DFT results

| Formula | Symmetry | System | Theory | Remark | Result |
|---|---|---|---|---|---|
| Σ29 (423)[11-2] symmetrical tilt grain boundary in face-centered cubic copper | - | - | GGA-PBEsol | the same calculation in r2SCAN missed its lab check | GB energy 1.019 J m⁻² |
| a-In-Zn-O (In:Zn = 1:5) containing an H_i defect | - | mean over samples, Fermi level at the conduction band minimum, against ½H2 | DD-PBE0 | a learned potential made the glass; not checked against measurements | min. E_f over sites (charge state +1) -0.82 eV; formation energy at the most stable site in charge state -1 (hydride only at charge -1) 0.38 eV |
| Si22C22O33H66 supercell representing low-k OSG (SiCOH) with one terminal methyl per Si | - | reaction Si-O + H2 → Si-H + H-O of one molecule with one Si-O bond, at one 1.63 Å bond picked for a low product, with the attacked Si bonded to 3 O and 1 C, and the leaving O to 2 Si at an angle of 135° to the bond, before the molecule comes | r2SCAN+rVV10 | the glass is a bond-switching model | Bader atomic charge Q of the attacked silicon centre 3.15 e; Bader effective charge of the departing O atom -1.64 e |
| initially bare amorphous InGaZnO4 slab with 6.0 O/nm² removed and 2 Br added in place of each | - | removal of one surface atom as GaBr3(g), 1.16 nm² cell | rev-vdW-DF2//r2SCAN+rVV10 | not checked against measurements; a rebuilt layer, which a real surface needn't reach; an upper bound; one patch of a glass that a learned potential made | energy of removal at the most favourable site found, using surface ligands where any are needed 2.31 eV |
| baddeleyite-type hafnia | - | carbon–silicon defect pair (C_O–Si_Hf), charge -2, at a 4-fold site of O, C1 symmetry, local vibrational mode: the highest of 2, mainly a stretch of O-Si | RPBE at r2SCAN's lattice | its lab check passed, but had no case like this | harmonic vibrational frequency 881 cm^-1 |
| Si(100)-(2×1), with one H on each dimer atom | - | reaction Si-H* + butanal → Si-(butanal·H)*, 1.18 nm² cell, gas at 10 Pa | transition-state theory on r2SCAN+rVV10 | this method missed its lab check on sticking probabilities | base-10 logarithm of the per-site net rate in s⁻¹ at 150 °C, assuming no competing reactions -10.3; base-10 logarithm of the per-site net rate in s⁻¹ at 250 °C, assuming no competing reactions -8.4; base-10 logarithm of the per-site net rate in s⁻¹ at 350 °C, assuming no competing reactions -7.1; base-10 logarithm of the per-site net rate in s⁻¹ at 450 °C, assuming no competing reactions -6.2 |
| α-cristobalite SiO2(101) slab terminated with F at an areal density of 4.9 nm⁻² | - | etch step (*O)3SiF + FNO(g) → (*O)2SiF2 + *ONO (FNO breaking the Si-O back bond), 1.63 nm² cell | transition-state theory on r2SCAN+rVV10 | this method missed its lab check on barriers; a lower path may exist | log10 of the elementary-step rate per free surface site in s⁻¹ from the gas at p = 1 Torr and T = 25 °C -4.5; log10 of the elementary-step rate per free surface site in s⁻¹ from the gas at p = 1 Torr and T = 250 °C -2.0; log10 of the elementary-step rate per free surface site in s⁻¹ from the gas at p = 1 Torr and T = 600 °C -0.5; log₁₀ of the surface reaction rate constant k (s⁻¹) from the adsorbed state at 25 °C 1.0; log₁₀ of the surface reaction rate constant k (s⁻¹) from the adsorbed state at 250 °C 5.3; log₁₀ of the surface reaction rate constant k (s⁻¹) from the adsorbed state at 600 °C 7.5 |
| gaseous Hacac | - | name: acetylacetone (enol) | ωB97M-V//ωB97X-D3(BJ) | more diffuse functions might bind the anion more; the ion is at best metastable; a dipole-bound anion wouldn't show in this basis | adiabatic electron affinity -0.19 eV |
| Mo(110) with 8.0×10¹⁴ F/cm² on its terrace | - | etch step *MoOF2 + *F → MoOF3(g) (the Mo is an adatom, and takes F from the terrace), 1.12 nm² cell | rev-vdW-DF2//r2SCAN+rVV10 | not checked against measurements; the open-shell product is less sure | ΔE_rxn including desorption of the products 3.57 eV |
| reaction TiBr4(g) + 7/3 [AlI3]2(g) + 7/2 H2(g) → TiAl(s) + 1/6 AlBr3(g) + 7/2 AlBrI2(g) + 7 HI(g) | - | - | rev-vdW-DF2 | this method missed its lab check, putting depositions too far uphill | ΔE_elec of reaction 8.76 eV; reaction free energy at 200 °C with each gas at 1 bar 5.42 eV; reaction free energy at 300 °C with each gas at 1 bar 4.80 eV; reaction free energy at 400 °C with each gas at 1 bar 4.19 eV |
| gas-phase oxidative addition Rh(C2H4)(acac) + Si2H6 → Rh(C2H4)(SiH3)2(acac) | - | acac: acetylacetonate | PBE0-D3(BJ)//ωB97X-D3(BJ) | the same calculation in ωB97M-V missed its lab check on transition metals' reaction enthalpies; the bond is only partly broken in the product | 298 K reaction enthalpy -189.0 kJ/mol |
| heterostructure of SiO2 on 4H-SiC with (11-20) substrate orientation | - | mean line of the regular Si atoms inside the amorphous SiO2 in a stack | PBEsol on HSE06 geometries | one small model of the interface; the frozen core made Si's shifts 12% too large in test molecules | RMS deviation of per-atom initial-state Si 2p shifts from their mean 0.17 eV |
| Pca2_1 HfO2:Sn with 3.12% Sn on the cation sublattice and 3.12% uncompensated O vacancies on the O sublattice | - | stress-free, one quasi-random Hf31SnO62 cell, uniform polarization reversal through the tetragonal structure | GGA-PBEsol | not checked against measurements | switching barrier E_b 49.1 meV per formula unit; energy of the switched state relative to the initial state, with the dopant sites unchanged 0.2 meV per formula unit; P_s along c (ΔP/2) 50.3 μC cm⁻² |
| one N atom replacing one O atom in amorphous In-Zn oxide (In:Zn atomic ratio 5:1) | - | at an O site originally bonded to Zn at 1.90 Å, In at 2.09 Å, In at 2.22 Å | r²SCAN | a learned potential made the glass; not checked against measurements, and a related check on crystals missed; one site in one model | reaction energy ΔE for V_O (charge 0) + ½N2 → filled site (charge -1) with E_F at the conduction band minimum (negative if favourable) 0.59 eV; reaction energy ΔE for V_O (charge +2) + ½N2 → filled site (charge -1) with E_F at the conduction band minimum (negative if favourable) 3.63 eV |
| β-Si3N4 | P63/m | P on N's site, charge 0, C1 but nearly Cs symmetry | PBEsol at r2SCAN's lattice | - | average distance between the defect P atom and 3 neighboring Si atoms 2.112 Å |
| Mo(110)/w-AlN(0001)/Mo(110) capacitor in short circuit | - | 8 cation planes thick, bcc Mo strained to fit the film, abrupt single-domain model, polarized from bottom to top, with one N moved from the film's outermost layer into the electrode at the top interface, one per 42 Å², neutral cell, planes counted from the interface that the polarization points away from | r2SCAN+rVV10 | not checked against measurements | average Bader charge of the cations in cation plane 7 2.37 e; average Bader charge of the cations in cation plane 8 1.86 e |